DFT results

BaLaAlTiO₆ (P4mm)
functional: r2SCAN meta-GGA
density: 6.25 g/cm³
energy above competing phases: 31 meV/atom
cohesive energy: 6.61 eV/atom

Hf5O9S (Pca21)
functional: r2SCAN meta-GGA
density: 9.88 g/cm³
energy above competing phases: 34 meV/atom
cohesive energy: 7.59 eV/atom

MoOsB₄ (Pmma), (001) slab, slab: large
functional: r2SCAN meta-GGA
adsorption energy of H2O by r2SCAN: -0.43 eV
adsorption energy of NH3 by r2SCAN: -1.17 eV
adsorption energy of H2O less that of NH3 by r2SCAN: 0.75 eV

Na₂Mo₂S₃ (P1̄)
functional: r2SCAN meta-GGA
density: 4.06 g/cm³
energy above competing phases: 53 meV/atom
cohesive energy: 4.19 eV/atom

L12 LuAl3 (Pm-3m)
functional: r2SCAN meta-GGA
shear modulus: 76 GPa
Young's modulus: 177 GPa

ZnMoO4 (C2/m)
functional: r2SCAN meta-GGA
calculated least direct gap: 3.88 eV
experiment: ZnMoO4 (wolframite, P2/c): band gap 3.22 eV

NiSn₄Te₂ (P3̄m1)
functional: r2SCAN meta-GGA
formation energy: -0.09 eV/atom

LiSrSb (Pnma)
functional: r²SCAN+rVV10
calculated band gap: 1.00 eV

HfRe (Pm3̄m)
functional: r2SCAN meta-GGA
remark: with spin-orbit coupling
energy above competing phases: 33 meV/atom

NaTl₄In₅Se₁₀ (R3̄m)
functional: r²SCAN+rVV10
net magnetic moment: 0.00 μB/atom

Au₃Ti₈N₆ (P6₃/mmc)
functional: r2SCAN meta-GGA
volume: 11.8 Å³/atom

BaY5Sb2Te4 (P4/mmm)
functional: r2SCAN meta-GGA
formation energy: -1.53 eV/atom

YPa₃Pt₄ (P1̄)
functional: r2SCAN meta-GGA
bulk modulus: 129 GPa

Y₃RuSi₃ (C2/m)
functional: r2SCAN meta-GGA
mean energy of a set of vacancies: 1.98 eV

Cu₁₁O₃ (I4̄m2)
functional: r2SCAN meta-GGA
formation energy: -0.21 eV/atom

Ba₇CuAl₁₇Se₃₂ (P1)
functional: HSE06 hybrid DFT
calculated band gap: 2.79 eV